First-principles data

[r2SCAN+rVV10] amorphous SiO₂ with a surface F coverage of 4.1 nm⁻², etch step (*O)SiF3 + ClF3(g) → *OClF2 + SiF4(g) (ClF3 breaking the last Si-O back bond; once the site has reacted with 2 HF), reaction site: Si, initial bonds to F: 1.56, 1.57 and 1.57 Å, to O: 1.60 Å, bond broken: 1.60 Å, cell area: 1.45 nm² (remark: one patch of a glass that a learned potential made; one site of one small amorphous model; the surface is metastable, as it has a lower form): barrier ZPE correction (referenced to the adsorbed initial state) = 0.02 eV, ZPE(TS) − ZPE(separated reactants) = 0.04 eV, zero-point contribution to the adsorption energy of the reactant = 0.02 eV, zero-point energy correction to the reaction energy from separated reactants to separated products = 0.01 eV